a-InGaZnO (In:Ga:Zn = 10:1:1), In atom (with a share of the trapped electrons; neighbours O at 2.19, 2.23, 2.27 and 2.29 Å; nearest metal In at 3.10 Å; 3.23 Å from the defect) at interstitial H (charge -1; as a hydroxyl; nearest metals In at 2.7 Å, In at 2.8 Å, Zn at 2.9 Å, In at 3.2 Å and In at 3.3 Å); r²SCAN ΔSCF (remark: not checked against measurements; a learned potential made the glass; it may ionize in a larger cell; metals trap two of the electrons, and in HSE06 such forms are almost never as stable as charge +1; without the cell's charged background, about 0.2 eV higher per unit of positive charge); indium 3d core-level binding energy minus its mean value in the film without defects: -0.39 eV
a-InGaZnO (In:Ga:Zn = 4:1:1), In atom (neighbours O at 2.08, 2.12, 2.18, 2.23 and 2.62 Å; H at 1.84 Å; nearest metal In at 2.96 Å; 1.84 Å from the defect) at an O vacancy holding one H (charge +1; as H on metal; the missing O was bonded to 3 In; nearest metals In at 2.1 Å, In at 2.2 Å, In at 2.9 Å, In at 3.7 Å and In at 3.7 Å); HSE06 ΔSCF on r²SCAN geometries (remark: not checked against measurements; a learned potential made the glass; without the cell's charged background, about 0.2 eV higher per unit of positive charge); indium 3d core-level binding energy minus its mean value in the film without defects: 0.05 eV
amorphous indium zinc oxide with an atomic In:Zn ratio of 5:1, In atom (with a share of the trapped electrons; neighbours O at 2.14, 2.16, 2.17 and 2.18 Å; nearest metal In at 3.05 Å; 5.47 Å from the defect) at interstitial H (charge -1; as a hydroxyl; nearest metals In at 2.6 Å, In at 2.7 Å, In at 2.7 Å, In at 3.0 Å and In at 3.1 Å); r²SCAN ΔSCF (remark: not checked against measurements; a learned potential made the glass; it may ionize in a larger cell; metals trap two of the electrons, and in HSE06 such forms are almost never as stable as charge +1; includes a lasting rearrangement of the glass; without the cell's charged background, about 0.2 eV higher per unit of positive charge); indium 3d core-level binding energy minus its mean value in the film without defects: -0.47 eV
amorphous indium gallium oxide with an atomic In:Ga ratio of 1:2, In atom (with a share of the trapped electrons; neighbours O at 2.10, 2.10 and 2.19 Å; nearest metal Ga at 2.67 Å; 1.67 Å from the defect) at an O vacancy (charge 0; the missing O was bonded to 1 In and 2 Ga; nearest metals In at 1.7 Å, Ga at 1.8 Å, Ga at 2.8 Å, Ga at 3.1 Å and In at 3.3 Å); LAK ΔSCF on r²SCAN geometries (remark: not checked against measurements; a learned potential made the glass; includes a lasting rearrangement of the glass); indium 3d core-level binding energy minus its mean value in the film without defects: 0.00 eV
amorphous indium zinc oxide with an atomic In:Zn ratio of 2:1, In atom (with a share of the trapped electrons; neighbours O at 2.11, 2.13, 2.13 and 2.23 Å; nearest metal In at 3.07 Å; 2.0 Å from the defect) at an O vacancy (charge 0; the missing O was bonded to 3 In; nearest metals In at 1.6 Å, In at 2.0 Å, In at 2.1 Å, Zn at 3.6 Å and Zn at 3.6 Å); LAK ΔSCF on r²SCAN geometries (remark: not checked against measurements; a learned potential made the glass); indium 3d core-level binding energy minus its mean value in the film without defects: -0.07 eV
a-InGaZnO (In:Ga:Zn = 2:1:3), In atom (with a share of the trapped electrons; neighbours O at 2.16, 2.26, 2.33, 2.40 and 2.42 Å; nearest metal Zn at 2.77 Å; 3.04 Å from the defect) at interstitial H (charge -1; as a hydroxyl; nearest metals Zn at 2.2 Å, In at 2.4 Å, In at 2.6 Å, Zn at 2.7 Å and Zn at 2.8 Å); LAK ΔSCF on r²SCAN geometries (remark: not checked against measurements; a learned potential made the glass; it may ionize in a larger cell; metals trap two of the electrons, and in HSE06 such forms are almost never as stable as charge +1; without the cell's charged background, about 0.2 eV higher per unit of positive charge); indium 3d core-level binding energy minus its mean value in the film without defects: -0.96 eV
amorphous In2O3, In atom (neighbours O at 2.12, 2.23, 2.24, 2.25, 2.45 and 2.52 Å; H at 1.91 Å; nearest metal In at 3.22 Å; 1.91 Å from the defect) at interstitial H (charge -1; as H on metal; nearest metals In at 1.9 Å, In at 2.0 Å, In at 2.8 Å, In at 3.3 Å and In at 3.6 Å); r²SCAN ΔSCF (remark: not checked against measurements; a learned potential made the glass; usually not the lowest form at this charge; without the cell's charged background, about 0.2 eV higher per unit of positive charge); indium 3d core-level binding energy minus its mean value in the film without defects: -0.15 eV
amorphous indium gallium oxide with an atomic In:Ga ratio of 2:1, In atom (neighbours O at 2.20, 2.22, 2.29, 2.31 and 2.38 Å; H at 1.90 Å; nearest metal Ga at 3.31 Å; 1.9 Å from the defect) at an O vacancy holding one H (charge +1; as H on metal; the missing O was bonded to 4 In; nearest metals In at 2.2 Å, In at 2.2 Å, In at 2.4 Å, In at 2.6 Å and In at 3.6 Å); LAK ΔSCF on r²SCAN geometries (remark: not checked against measurements; a learned potential made the glass; without the cell's charged background, about 0.2 eV higher per unit of positive charge); indium 3d core-level binding energy minus its mean value in the film without defects: 0.58 eV